Calculated properties

formula & space group & case & method & remark & γ$_{surf}$ [J/m2] \\
\hline
Ca3TaN3 & Cmcm & (001) surface, 12.7 Å film & PET-MAD-S 1.6 (machine-learned potential) & - & 0.86 \\
Hf2GaN & P63/mmc & (10-10) surface, 8.3 Å film & DFT (PBEsol) & - & 2.48 \\
Zn$_3$NiRh$_2$ & P-3m1, no. 164 & (10-10) surface, 10.8 Å thick layer & HSE12s & doubtful: it includes the strain energy of another functional's geometry & 2.02 \\
Ti$_5$Si & Cmmm, no. 65 & (100) surface, 3.9 Å thick layer & r2SCAN+rVV10 & - & 1.96 \\
In$_3$Zn$_2$ & P4/mbm, no. 127 & (101) surface, 12.6 Å thick layer & HSE06 hybrid DFT & doubtful: it includes the strain energy of another functional's geometry & 0.49 \\
AuPtCa$_2$ & P2$_1$/m, no. 11 & (010) surface, 6.6 Å thick layer & r2SCAN meta-GGA & - & 0.93 \\
NaRb$_2$P & P6$_3$/mmc, no. 194 & (10-10) surface, 13.7 Å thick layer & r2SCAN meta-GGA & - & 0.45 \\
LiKS & P6$_3$/mmc, no. 194 & (11-20) surface, 10.4 Å thick layer & WC & doubtful: it includes the strain energy of another functional's geometry & 0.50 \\
CuZrGeAs & P4/nmm, no. 129 & (100) surface, 3.7 Å thick layer & r2SCAN meta-GGA & - & 1.35 \\
Sn$_2$Ti$_3$N$_5$ & C2/m, no. 12 & (100) surface, 5.0 Å thick layer & DFT (PBEsol) & - & 0.22 \\
PdCo$_2$Ti$_2$ & P4/mbm, no. 127 & (101) surface, 6.6 Å thick layer & EAM (force field) & - & 1.73 \\
HfNbPd & P4/nmm & (100) surface, 8.5 Å film & BEEF-vdW & doubtful: it includes the strain energy of another functional's geometry & 2.21 \\
PtTa & Pmma, no. 51 & (001) surface, 10.0 Å thick layer & DFT (PBEsol) & - & 2.63 \\
AgV$_4$S$_8$ & I-4m2, no. 119 & (001) surface, 9.6 Å thick layer & HSE06 hybrid DFT & doubtful: it includes the strain energy of another functional's geometry & -0.74 \\
MnPtGe & P-6m2 & (11-20) surface, 4.2 Å film & MS-B86bl & doubtful: it includes the strain energy of another functional's geometry & 1.26 \\
AgY$_2$Se & Cmcm, no. 63 & (110) surface, 11.7 Å thick layer & optB86b-vdW & doubtful: it includes the strain energy of another functional's geometry & 1.30 \\